DFT results

* AlCl3 adsorbed on α-cristobalite SiO2(101) with 4.9 OCH3 per nm², coverage 0.61 per nm², reacted: split into AlCl2 (on O) and CH3Cl (with CH3 from the surface, unbound), 1 Al-Cl bond opened: ωB97M-V//r²SCAN+rVV10 (remark: not checked against measurements; counts from the monomer, though the vapour can be largely dimers; other products may be lower) reactive chemisorption energy, gas-phase reference (negative = exothermic) -1.77 eV
* oxygen vacancy near the a-HfO₂/a-InGaZnO₄ interface, 2.0 Å into the amorphous InGaZnO4 from interface 2, total charge +2, reaction: H in the O vacancy + H on a nearby anion → the vacancy + H2: DFT-r2SCAN (remark: one path at one site in one model; an end point may not be fully relaxed; the path dips below its start; not checked against measurements) total-energy change from initial to final state 0.54 eV
* coincidence interface of NiAl(110) with bcc Ta(110), 2:3 lattice match, 0° rotation, strains of 0.1% and 0.1% in Ta: RPBE (remark: not checked against measurements; an idealized interface) Wcl inside NiAl (interfacial NiAl layer stays attached) 2.87 J m⁻²
* copper (Cu) (Fm3̄m, #225), Si_Cu + N_i defect complex, periodic simulation cell of 108 sites: DFT-r2SCAN Si–N separation in the most stable configuration found 1.73 Å
* amorphous InGaZnO₄ cooled from the melt at 270 K/ps, O atom (bonded to 2 In, 1 Ga and 1 Zn; 3.05 Å from the defect) at interstitial H (charge -1; as H on metal; nearest metals Zn at 1.6 Å, In at 1.9 Å, Zn at 2.9 Å, In at 3.1 Å and Ga at 3.2 Å): LAK on r²SCAN geometries (remark: such values missed their lab check; a learned potential made the glass; usually not the lowest form at this charge; the sign means little, as η is near 1) ¹⁷O quadrupole coupling constant (C_Q) 2.89 MHz
* gaseous TaCl4Br, name: bromotetrachlorotantalum: ωB97M-V without VV10//ωB97X-D3(BJ) (remark: not checked against measurements) α_iso (static, electronic) 18.3 Å^3
* Si–Si bond cleavage in SiH₂(OH)-Si(SiH₃)₂GeH₃ (SiGe cluster model) by H2O in aqueous solution, direct reaction in pure water with 3 more waters included explicitly, no intermediate adduct: ωB97M-V/C-PCM//B3LYP-D4 (remark: this method missed its lab check; the change with temperature is unreliable) log10 of the Eyring rate constant per bond (s⁻¹) in pure water at 80 °C -0.8, log10 of the Eyring rate constant per bond (s⁻¹) in pure water at 160 °C 0.1
* CH₃C(C)CH on Si-terminated TaSi₂(101̄2): RPBE//rev-vdW-DF2 (remark: the same calculation in rev-vdW-DF2 missed its lab check) ΔE_form (ref. CH₄(g) and H₂(g)) 4.36 eV
* gaseous TaO(NH2)2, name: diamidooxotantalum: ωB97X-D3(BJ) net atomic charge of tantalum in the Hirshfeld scheme 0.66 e, net atomic charge of oxygen in the Hirshfeld scheme -0.43 e, Hirshfeld q(NH2) per ligand -0.11 e, Ta Hirshfeld spin population 0.98, O Hirshfeld spin population 0.00, Hirshfeld spin on each NH2 group 0.01
* cyclo[CH₂CH₂CH₂CH₂CHCH] adsorbed on MoSi₂(112), tetragonal polymorph, Si-terminated: RPBE//rev-vdW-DF2 (remark: the same calculation in rev-vdW-DF2 missed its lab check) E_ads (negative if bound) -0.27 eV, ΔE_form (ref. CH₄(g) and H₂(g)) 5.76 eV
* beta-silicon nitride (P6₃/m, #176), Cd substitutional on Si (Cd(Si)), global-minimum configuration found for each charge state: DD-r²SCAN (remark: not checked against measurements) defect relaxation volume in charge state -1 at EF = E_VBM 15.5 Å^3, defect relaxation volume in charge state -1 at EF = E_CBM 13.3 Å^3
* nickel monosilicide (NiSi) (Pnma, #62), bound Cl–vacancy pair, with the vacancy on the Si site,, Cl uptake from HCl with H₂ evolution, at a site bordered by 6 Ni, counting the cost of creating the vacancy by moving one Si to its elemental phase: RPBE on rescaled r²SCAN geometries (remark: not checked against measurements) solution energy E_sol excluding zero-point energy 3.60 eV, impurity solution energy after r2SCAN zero-point correction 3.60 eV
* Sc_Al at the 180° domain wall parallel to (112̄0) in hexagonal wurtzite AlN, armchair IDB, q = 0, 107 Å² of boundary per defect: HSE06 on r²SCAN+rVV10 geometries (remark: not checked against measurements) defect–domain-wall binding energy (positive = attractive) 0.051 eV, absolute energy difference between the two domains 0.000 eV
* phosphosilicate glass (PSG) with P:Si = 1:8 (Si₃₂P₄O₇₄ model), reaction P=O + NH3 → P(NH2)-OH of one molecule with one P=O bond, at one 1.46 Å bond picked as typical, with the attacked P bonded to O at 1.46, O at 1.55, O at 1.57 and O at 1.58 Å, and the double bond's O to 1 P, at the transition state: r²SCAN+rVV10 (remark: the glass is a bond-switching model) net atomic charge on the attacked P (Bader) 3.68 e, Bader charge of the double-bond O -1.41 e, AIM charge on the nitrogen atom from the reactant molecule -1.43 e, transferred-H Bader charge 0.59 e
* polar Pca2₁ HfO₂ containing Mg on 6.25% of cation sites together with compensating O-site vacancies on 3.12% of O sites, (111) thin film under +2% biaxial strain, one quasirandom Hf₃₀Mg₂O₆₂ supercell: DFT-PBEsol (remark: not checked against measurements) unit-cell parameter a 5.252 Å, lattice constant b 5.066 Å, unit-cell dimension along the c axis 5.071 Å
* ScPdGe (P-62m), r2SCAN structure: DFT-PBEsol average Fermi velocity 3.94 ×10⁵ m/s
* antiparallel bilayer of WSi2N4 on MoSi2N4 midway between AbBcBbA BaAcAaB and AbBcBbA CbBaBbC stacking, site letters run upward, cations lowercase and anions uppercase, layers constrained to equal in-plane lattice constants: r²SCAN+rVV10 (remark: not checked against measurements) energy relative to AbBcBbA BaAcAaB stacking 33.40 meV per unit cell, interlayer spacing d (between the facing atomic planes) 3.083 Å, electrostatic potential of the top vacuum region relative to the bottom one 0.7 mV
* amorphous Ga-Zn oxide (Ga:Zn = 2:1), Zn atom (bonded to 3 O and 1 H; to 4 O without the defect; 1.80 Å from the defect) at interstitial H (charge -1; as H on metal; nearest metals Ga at 1.6 Å, Zn at 1.8 Å, Ga at 2.9 Å, Ga at 3.2 Å and Zn at 3.2 Å): DFT-r2SCAN (remark: such values missed their lab check; a learned potential made the glass; usually not the lowest form at this charge; includes a lasting rearrangement of the glass; the sign means little, as η is near 1) ⁶⁷Zn quadrupole coupling constant (C_Q) -24.1 MHz, η (EFG) 0.99
* zinc-blende GaP (F-43m), interstitial Ta, with the pure elements as reservoirs: r²SCAN with HSE06 band edges (remark: a lower state may be missing; not checked against measurements) defect formation energy at mid-gap 4.24 eV, equilibrium charge state for a mid-gap Fermi level 1 e
* the gas-phase dissociative ionization e⁻ + Al(MeCp)Me → AlMe + MeCp⁺ + 2 e⁻: r²SCAN-D4//ωB97X-D3(BJ) (remark: not checked against measurements; a ground state's spin is unsure) reaction threshold energy from thermochemistry at 0 K 9.98 eV
* H-terminated Si(111) (one H per surface Si atom), etch step (*Si)3Si(NH2) + HF(g) → (*Si)2SiF(NH2) + *SiH (HF breaking the Si-Si back bond), 1.15 nm² surface cell: transition-state theory on r²SCAN+rVV10 (remark: this method missed its lab check on barriers) log10 of the elementary-step rate per free surface site in s⁻¹ from the gas at p = 1 Torr and T = 25 °C -20.0, log10 of the elementary-step rate per free surface site in s⁻¹ from the gas at p = 1 Torr and T = 250 °C -10.4, log10 of the elementary-step rate per free surface site in s⁻¹ from the gas at p = 1 Torr and T = 600 °C -5.2, log10 of the elementary-step rate constant in s⁻¹ from the adsorbed state at T = 25 °C -18.3, log10 of the elementary-step rate constant in s⁻¹ from the adsorbed state at T = 250 °C -5.2, log10 of the elementary-step rate constant in s⁻¹ from the adsorbed state at T = 600 °C 1.9
* amorphous HfO₂ with 6.7 OH groups/nm², F atom (bonded to 2 Hf of the surface) of reacted ClF3 (split into ClF (with no bond to the surface) and 2 × F (on Hf)), at a coverage of 0.84/nm²: r²SCAN+rVV10 (remark: one small patch, and a learned potential made the glass; other products may be lower) shortest adsorbate–surface F–Hf distance 2.13 Å, distance from F to the farthest surface Hf atom bonded to it 2.25 Å, z coordinate relative to the highest non-hydrogen atom of the slab without adsorbate -2.5 Å
* Ce-doped tetragonal HfO₂ (P42/nmc) with 18.8% of the cation sites substituted, cell and ions relaxed to zero stress, single Hf₂₆Ce₆O₆₄ SQS cell: r²SCAN+rVV10 (remark: the tetragonal cell is distorted, and is tetragonal only on average) ρ 9.790 g/cm3, effective polar phonon frequency ω_eff 258 cm-1
* T-phase (P4mm) KNbO₃ (001) layer between two grounded Ag (001) contacts, 17 cation planes thick, ending in KO, fcc Ag strained to fit the film, abrupt single-domain model: PBEsol with a finer k-mesh on r²SCAN+rVV10 geometries (remark: the same calculation in HSE06 missed its lab check; sensitive to the k-mesh; carriers spilled into the film in r2SCAN+rVV10, so barriers and fields reflect a pinned band edge, not the interface) φBn at the interface where P points from the electrode into the film 1.58 eV, Φn (P pointing toward the interface) 0.86 eV, hole Schottky barrier height with polarization pointing away from the interface -0.04 eV, Φp (P pointing toward the interface) 0.68 eV